Calculated properties

With HSE06 ΔSCF on r2SCAN+rVV10 geometries, we obtain for a C atom (bonded to 3 H and C; one of 4 alike) of intact adsorbed SiH3(NiPr2) on fluorinated monoclinic HfO2(-111), with 18.3 F per nm² (coverage 0.76 per nm²) (remark: its lab check passed, but had no case like this; the surface is metastable, as it has a lower form; a bond of the surface opens) a BE(C 1s) relative to E<sub>vac</sub> of the surface prior to adsorption (single-line experimental calibration) of 290.08 eV.
With r2SCAN on r2SCAN+rVV10 geometries, we obtain for an O atom (in C5CrO5; bonded to C; accepting an H bond from O; one of 4 alike) of the adsorbed product of the step Cr(CO)6 → Cr(CO)5* + CO on α-cristobalite SiO<sub>2</sub>(101) surface with 4.9 single silanol groups per nm² (coverage 0.61 × 10¹⁴ cm⁻²) (remark: the product may have lower forms) a net Bader charge of the oxygen atom in the ground state of -1.18 e, a Bader charge on core-ionised O, counting the hole's positive charge of -0.71 e, a Bader electrons gained by the adsorbate upon core-hole creation (overestimates the charge transfer) of 0.08 and a max–min spread in initial-state O 1s chemical shifts among like atoms of 0.11 eV.